With RPBE, we obtain for Mn diffusion along the Σ5 (001) twist grain boundary in fcc Cu (remark: the same calculation in r2SCAN missed its lab check) an excess energy of Mn on a substitutional site over the most favorable Mn configuration there of 0.00 eV and an energy of the Mn–vacancy pair on the Cu lattice sites above the Mn ground-state configuration there of 0.49 eV.